Calculated properties

- bare Pt(111), surface Pt atom (bonded to 9 Pt, and to Si of the adsorbate; 0.1 Å above the adsorbate-free surface's top heavy atom) beside the adsorbed product of the step SiH4 → SiH3* + H*, coverage 0.94 per nm²: RPBE ΔSCF on r2SCAN+rVV10 geometries (remark: its lab check passed, but had no case like this; the program warned about the relaxation's electronic state; the product may have lower forms) binding energy of the Pt 4f7/2 photoemission line (zero at the Fermi level, calibrated using one measured line) 71.41 eV, Pt 4f7/2 BE shift from the substrate signal 0.35 eV